{"compound": "orthorhombic intermetallic Ag3NiCu2Sn2", "space_group": "Amm2", "method": "DFT (PBEsol)", "elastic Debye temperature [K]": 238.2}
{"compound": "monoclinic MgSiPSb", "space_group": "Cc", "method": "DFT (PBEsol)", "elastic Debye temperature [K]": 300.7}
{"compound": "Sr2H3Br", "space_group": "P-3m1", "method": "BLYP", "elastic Debye temperature [K]": 266.8}
{"compound": "InAl2As2P", "space_group": "Pm", "method": "SevenNet-0+D3(BJ) (machine-learned potential)", "elastic Debye temperature [K]": 307.1}
{"compound": "MgGdCu2", "space_group": "Fm-3m", "method": "DFT (r2SCAN)", "elastic Debye temperature [K]": 228.5}
{"compound": "tetragonal LaYO2H2", "space_group": "P-4m2", "system": "superlattice with a 1 + 1 repeat", "method": "DFT (PBEsol)", "elastic Debye temperature [K]": 487.1}
{"compound": "PbSiGe2", "space_group": "C2/m", "method": "DFT (PBEsol)", "elastic Debye temperature [K]": 251.5}
{"compound": "rhombohedral LuSc2F9 (lutetium scandium fluoride)", "space_group": "R-3", "method": "PET-MAD-S 1.6 (machine-learned potential)", "elastic Debye temperature [K]": 427.5}
{"compound": "hexagonal LiBa2AgP2 (lithium barium silver phosphide)", "space_group": "P-6m2", "method": "DFT (PBEsol)", "elastic Debye temperature [K]": 294.2}
{"compound": "tetragonal LaTaN2Se", "space_group": "P4mm", "method": "DFT (PBEsol)", "elastic Debye temperature [K]": 305.4}
{"compound": "trigonal Sc2O2Se", "space_group": "P-3m1", "method": "DFT (PBEsol)", "elastic Debye temperature [K]": 545.3}
{"compound": "cubic intermetallic Nb2MoRh", "space_group": "Fm-3m", "method": "DFT (PBEsol)", "elastic Debye temperature [K]": 384.5}
{"compound": "orthorhombic ZrRhSi (zirconium rhodium silicide)", "space_group": "Pnma", "method": "DFT (r2SCAN)", "elastic Debye temperature [K]": 484.0}
{"compound": "BeZnGe2N4", "space_group": "I-4", "method": "DFT (PBEsol)", "elastic Debye temperature [K]": 697.1}
{"compound": "orthorhombic intermetallic Ca2RhCuGa", "space_group": "Imm2", "method": "HISS", "elastic Debye temperature [K]": 283.1}
{"compound": "monoclinic Sr2ScSbO6", "space_group": "C2/m", "method": "DFT (PBEsol)", "elastic Debye temperature [K]": 516.0}